{"formula": "orthorhombic terbium manganite", "xc": "r²SCAN+U", "net magnetic moment excluding 4f moments [μB per formula unit]": 4, "magnetisation excluding the 4f contribution [T]": 0.82}